First-principles data

- WGe$_{2}$ [I4/mmm], Au$_{\mathrm{W}}$ defect, 1 out of 9: r²SCAN lattice constant a 3.348 Å, unit cell dimension c 8.244 Å, average distance from the dopant site to its 10 nearest neighbors 2.789 Å, change in average atomic volume 2.231 %